First-principles data

crystal, symmetry, case, method, remark, surface energy γ [J/m²]
WCr, "P4/nmm, tetragonal", "(001) surface, 12.0 Å thick film", LDA, doubtful: it includes the strain energy of another functional's geometry, 4.19
Ag2SiTe3, "Cmc2_1, orthorhombic", "(010) surface, 7.6 Å thick film", WC, doubtful: it includes the strain energy of another functional's geometry, 0.18
BeTlCl3, C2/m, "(110) surface, 20.4 Å film", vdW-DF2, doubtful: it includes the strain energy of another functional's geometry, 0.19
CaPuO4, "R-3m, rhombohedral", "(11-20) surface, 7.7 Å thick film", SevenNet-l3i5 (machine-learned potential), -, 0.57
Zr3TaSi2, "Fmm2, orthorhombic", "(110) surface, 9.0 Å thick film", r²SCAN, -, 2.31
Pt3Cu2, "R-3m, rhombohedral", "(10-11) surface, 9.4 Å thick film", HSE, doubtful: it includes the strain energy of another functional's geometry, 2.06
Co7Cu, Imm2, "(100) surface, 3.7 Å film", GGA-PBEsol, -, 2.83
Cd3SSeTe, "Cc, monoclinic", "(010) surface, 11.3 Å thick film", LDA, doubtful: it includes the strain energy of another functional's geometry, 0.36